Calculated properties

When wurtzite ZnO with Na on 4.17% of the cation sites and B on 4.17% of the cation sites (stress-free, one quasi-random Zn44Na2B2O48 cell, lowest unconstrained path found for polarization reversal in 48 formula units) is calculated with PBEsol (remark: not checked against measurements), the barrier height for polarization switching is 50.4 meV per formula unit.
We ran HSE06 on an osmium atom occupying a gallium lattice site in hexagonal GaN (charge +3, spin 1, about C3v symmetry, nucleus: Ga with 4 N at 1.92 to 2.08 Å, 3.29 Å from the atom with the most spin, mean of 3 alike) and found that its ⁶⁹Ga quadrupolar coupling constant C_Q is 42.8 MHz, its asymmetry parameter of the electric-field-gradient (EFG) tensor is 0.02, its Voronoi spin population of the atom is 0.012 electrons, its atomic s spin population ρ_s (PAW sphere) is 0.001 electrons, its integrated p spin density inside the atomic PAW sphere is 0.009 electrons and its d-projected spin magnetization within the atom's PAW sphere is 0.004 electrons.
We ran r²SCAN+rVV10 on gadolinium-doped HfO₂, antipolar orthorhombic phase (Pbca), 6.25% of cation sites doped, 1.56% of oxygen sites vacant as compensation (Hf₃₀Gd₂O₆₃ SQS supercell, one configuration, matched to the polar phase's (111) plane at +3% biaxial strain, own lowest-energy orientation) and found that its cell volume per cation is 34.63 Å3 and its mean biaxial stress (tension positive) is 10.1 GPa.
We ran PBEsol on r²SCAN geometries on iron diffusion via vacancies in orthorhombic RhSi (space group Pnma) (replacing rhodium, paired with a rhodium vacancy, b the shortest and c the longest axis) (remark: the same calculation in r2SCAN missed its lab check; an upper bound) and found that its activation energy for diffusion with a frozen-in vacancy concentration is 2.68 eV.